{"formula": "Ir(111) with a quarter monolayer of O adsorbed at fcc hollows in a (2×2) pattern", "case": "C atom (in C3H9Si; bonded to 3 H and Si; one of 3 alike) of reacted SiMe3Cl (split into C3H9Si (on O) and Cl (on Ir)), coverage 0.98 per nm²", "xc": "r²SCAN+rVV10", "remark": "other products may be lower", "C–H bond length [Å]": 1.09, "C–Si bond length [Å]": 1.85, "height h above the top non-H atom of the adsorbate-free slab [Å]": 2.5}